DFT results

With PBEsol on HSE06 geometries, we obtain for the Sn_{C}–Mg_{C} complex in diamond (carbon) (charge +1, spin 1/2, about Cs symmetry, nucleus: C with 3 C at 1.49 to 1.61 Å, 1 Mg at 1.87 Å and 1 Sn at 2.31 Å, 3.11 Å from the atom with the most spin, mean of 2 alike) an isotropic ¹³C hyperfine coupling a of 27.2 MHz, an axial ¹³C hyperfine coupling b (A∥ = a + 2b) of 14.2 MHz and a net spin on the atom (in its Voronoi cell) of 0.116 electrons.
With hybrid DFT (HSE06), we obtain for the Ge_{Si}–F_{C} complex in 4H-carborundum [P63mc, No. 186] (4H polytype, charge 0, spin 1/2, on the hexagonal site of Si and the quasi-cubic site of C, about C1 symmetry, nucleus: C with 4 Si at 1.83 to 1.88 Å, 1.83 Å from the atom with the most spin) an isotropic ¹³C hyperfine coupling a of 25.0 MHz, an axial ¹³C hyperfine coupling b (A∥ = a + 2b) of 2.54 MHz, a net spin on the atom (in its Voronoi cell) of 0.033 electrons, a net s spin on the atom (in its PAW sphere) of 0.003 electrons and a net p spin on the atom (in its PAW sphere) of 0.005 electrons.